First-principles data

Bi3SrBa6F8 in No. 123, (101) surface; r²SCAN+rVV10; work function φ: 2.14 eV
Ni3Sn-type Ni3Zr; r2SCAN; modulus of elasticity in shear: 78 GPa; Young's modulus: 205 GPa
Ir2P in Fm-3m; r2SCAN; E_form: -0.47 eV/atom
TaCu2BiO6 in No. 61, temperature: 300; Boltzmann equation in PET-OMat, on a structure that the potential relaxed and DFT didn't; direction-averaged lattice thermal conductivity at room temperature from the phonon BTE with a machine-learning interatomic potential: 1.40 W m-1 K-1; lattice contribution to the thermal conductivity at room temperature, maximum over all directions (Boltzmann transport, machine-learnt potential): 1.67 W m-1 K-1; lattice thermal conductivity along the least conductive direction at room temperature (BTE, machine-learned potential): 1.20 W m-1 K-1; κ_ph anisotropy ratio (max/min, 300 K, MLFF + BTE): 1.40; isotopically pure mean κ_L at room temperature (MLIP, BTE): 1.40 W m-1 K-1; mean relative phonon linewidth at room temperature (BTE, machine-learning potential): 2.97 %